[DD-PBE0 on HSE06 geometries] wurtzite GaN, point defect Re_Ga, charge +1, spin 1/2, about Cs symmetry, nucleus: N with 1 Re at 1.93 Å and 3 Ga at 1.98 to 2.00 Å, 1.93 Å from the atom with the most spin, mean of 2 alike: ¹⁴N Fermi contact hyperfine constant = -2.01 MHz, nitrogen-14 anisotropic hyperfine parameter (A∥ − a)/2 = 2.56 MHz, atomic spin population (Voronoi partitioning) = 0.050 electrons
[PBEsol on HSE06 geometries] h-BN, point defect N_B, at the measured lattice, charge +1, spin 1/2, about D3h symmetry, nucleus: N with 1 N at 1.38 Å and 2 B at 1.48 Å, 1.38 Å from the atom with the most spin, mean of 3 alike: ¹⁴N Fermi contact hyperfine constant = -0.59 MHz, nitrogen-14 anisotropic hyperfine parameter (A∥ − a)/2 = 6.25 MHz, ¹⁴N quadrupole coupling constant e²qQ/h = 5.16 MHz, atomic spin population (Voronoi partitioning) = 0.110 electrons
[HSE06 hybrid DFT] 2H-AlN, Hf_Al–O_N center, charge +1, spin 1/2, about C1 symmetry, nucleus: N with 3 Al at 1.87 to 1.90 Å and 1 Hf at 2.10 Å, 2.1 Å from the atom with the most spin: ¹⁴N Fermi contact hyperfine constant = 13.5 MHz, nitrogen-14 anisotropic hyperfine parameter (A∥ − a)/2 = 1.84 MHz, ¹⁴N quadrupole coupling constant e²qQ/h = -0.80 MHz, η_Q = 0.24, atomic spin population (Voronoi partitioning) = 0.041 electrons, integrated s spin density inside the atomic PAW sphere = 0.004 electrons
[PBEsol on HSE06 geometries] beta-Si3N4, point defect Rh_i, charge -2, spin 1/2, about C3h symmetry, nucleus: N with 3 Si at 1.71 to 1.77 Å, 2.96 Å from the atom with the most spin, mean of 6 alike (remark: this charge is never the stable one): ¹⁴N Fermi contact hyperfine constant = 9.81 MHz, nitrogen-14 anisotropic hyperfine parameter (A∥ − a)/2 = 1.43 MHz, ¹⁴N quadrupole coupling constant e²qQ/h = -2.02 MHz, atomic spin population (Voronoi partitioning) = 0.036 electrons
[DD-PBE0 on HSE06 geometries] wurtzite ZnO in P6_3mc, hexagonal, Ag_Zn–N_O center, charge +3, spin 1/2, about Cs symmetry, nucleus: N with 1 O at 1.23 Å and 1 Ag at 2.04 Å, part of the defect and with the most spin: ¹⁴N Fermi contact hyperfine constant = 17.6 MHz, nitrogen-14 anisotropic hyperfine parameter (A∥ − a)/2 = 36.1 MHz, ¹⁴N quadrupole coupling constant e²qQ/h = 4.05 MHz, atomic spin population (Voronoi partitioning) = 0.800 electrons
[r2SCAN on HSE06 geometries] m-ZrO2, Ge_Zr–N_O center, charge 0, spin 1/2, on the O site with 3 Zr at a mean 2.09 Å, about C1 symmetry, nucleus: N with 1 Ge at 1.93 Å and 2 Zr at 2.25 to 2.28 Å, part of the defect and with the most spin (remark: this charge is never the stable one; in a test radical the isotropic part was over 25% off the all-electron value): ¹⁴N Fermi contact hyperfine constant = 51.1 MHz, nitrogen-14 anisotropic hyperfine parameter (A∥ − a)/2 = 38.9 MHz
[PBEsol on HSE06 geometries] cubic Y2O3 in Ia-3, Al on Y's site next to N on O's site, charge +2, spin 1/2, on the Y site with 6 O at a mean 2.28 Å, about C1 symmetry, nucleus: N with 1 O at 1.39 Å, 1 Al at 1.92 Å and 1 Y at 2.39 Å, part of the defect and with the most spin: ¹⁴N Fermi contact hyperfine constant = 19.5 MHz, nitrogen-14 anisotropic hyperfine parameter (A∥ − a)/2 = 35.2 MHz, ¹⁴N quadrupole coupling constant e²qQ/h = -6.13 MHz, atomic spin population (Voronoi partitioning) = 0.703 electrons
[PBEsol on HSE06 geometries] α-quartz GeO2, Al_Ge–N_O center, charge +1, spin 1/2, about C1 symmetry, nucleus: N with 1 O at 1.33 Å, 1 Ge at 1.92 Å and 1 Al at 1.94 Å, part of the defect and with the most spin: ¹⁴N Fermi contact hyperfine constant = 25.5 MHz, nitrogen-14 anisotropic hyperfine parameter (A∥ − a)/2 = 31.7 MHz, ¹⁴N quadrupole coupling constant e²qQ/h = 4.67 MHz, atomic spin population (Voronoi partitioning) = 0.614 electrons
[HSE06 hybrid DFT] N2 O1 Si2 in Cmc2_1, orthorhombic, N_O–N_O center, charge +1, spin 1/2, about Cs symmetry, nucleus: N with 3 Si at 1.70 to 1.73 Å, 2.75 Å from the atom with the most spin, mean of 2 alike: ¹⁴N Fermi contact hyperfine constant = 2.68 MHz, nitrogen-14 anisotropic hyperfine parameter (A∥ − a)/2 = 0.94 MHz, ¹⁴N quadrupole coupling constant e²qQ/h = -2.32 MHz, η_Q = 0.06, atomic spin population (Voronoi partitioning) = 0.014 electrons, integrated s spin density inside the atomic PAW sphere = 0.001 electrons